Within DFT (PBEsol), InGa3AlN5 in Imm2 is found to have a volume per atom of 11.9 Å³/atom. Within DFT (PBEsol), B<sub>3</sub>P<sub>2</sub>Sb in #44 (at 6 GPa) is found to have a volume per atom of 12.9 Å³/atom.